crystal	space group	method	isochore slope dP/dT at room temperature computed with a machine-learned force field [MPa/K]
VKRb₂F₆	I4/m, no. 87	PET-OMat	2.51
SrTlIn	P63mc	PET-OMAD	2.45
ReW₄P₄	I4/m, no. 87	PET-OMAD	4.23
Na2ZnSiS4	I-42m	PET-OMAD	3.10